Calculated properties

the reactant complex of the gas-phase protolysis RuF5 + CH3CH(CH3)OH → Ru(CH3CH(CH3)O)F4 + HF, quartet; ωB97M-V//ωB97X-D3(BJ) (remark: not checked against measurements); enthalpy relative to the separated reactants at 298 K -174.4 kJ mol⁻¹
the product complex of the gas-phase ligand exchange NiCl2 + AlI3 → NiClI + AlClI2, triplet; ωB97M-V//ωB97X-D3(BJ) (ωB97X-V for some structures) (remark: not checked against measurements); enthalpy relative to the separated reactants at 298 K -196.2 kJ mol⁻¹
the reactant complex of the gas-phase addition Nb((CH3)3CN)(N(CH3)2)3 + N2H4 → Nb((CH3)3CNH)(N(CH3)2)3(NH2NH), singlet; PBE0-D3(BJ)//ωB97X-D3(BJ) (remark: not checked against measurements); enthalpy relative to the separated reactants at 298 K -35.6 kJ mol⁻¹
post-reactive complex in the gas-phase abstraction reaction of WF6 with GeH3 to give WF5 and GeH3F, doublet spin state; PW6B95-D3(BJ)//ωB97X-D3(BJ) (remark: not checked against measurements; strong spin-orbit coupling is left out); enthalpy relative to the separated reactants at 298 K -119.8 kJ mol⁻¹